{"formula": "Al2BeV", "sg": "I4/mmm, tetragonal", "xc": "r2SCAN", "formation energy [eV/atom]": -0.14}
{"formula": "PbIO3F", "sg": "Pm, monoclinic", "xc": "r2SCAN", "formation energy [eV/atom]": -1.04}
{"formula": "Ni2PrSi2", "sg": "I4/mmm, tetragonal", "xc": "r2SCAN", "formation energy [eV/atom]": -0.80}
{"formula": "MnZrNaH6", "sg": "P4/nmm, tetragonal", "xc": "r2SCAN", "formation energy [eV/atom]": -0.39}